{"formula": "β-MnNi", "xc": "GGA-PBEsol", "crystallographic density Dx [g/cm^3]": 7.945, "⟨dNN⟩ [Å]": 2.489, "a [Å]": 2.874, "average distance from the Ni site to its 8 nearest neighbors [Å]": 2.489, "experimental value": "a = 2.97 Å (β, cubic, powder, precipitate isolated from aged Fe-Ni-Mn martensite, X-ray diffraction)"}
{"formula": "tetragonal PtRuTiW", "sg": "P4mm", "xc": "GGA-PBE", "crystallographic density Dx [g/cm^3]": 14.03, "⟨dNN⟩ [Å]": 2.601, "a [Å]": 3.235, "lattice parameter c [Å]": 5.969, "average distance from the Pt site to its 14 nearest neighbors [Å]": 2.926}
{"formula": "cubic Mg4N4Re", "sg": "P-43m", "case": "under biaxial strain of +3% in the (001) plane", "xc": "GGA-PBEsol", "crystallographic density Dx [g/cm^3]": 4.835, "⟨dNN⟩ [Å]": 2.089, "shortest Mg nearest-neighbour distance [Å]": 2.140, "maximum first-shell bond length around magnesium [Å]": 2.481, "perpendicular strain ε⊥ along the (001) normal [%]": -1.757}
{"formula": "hexagonal Mo3TaTe8", "sg": "P-6m2", "xc": "rev-vdW-DF2", "crystallographic density Dx [g/cm^3]": 8.010, "⟨dNN⟩ [Å]": 2.750, "a [Å]": 3.570, "lattice parameter c [Å]": 27.98, "average distance from the Ta site to its 6 nearest neighbors [Å]": 2.786}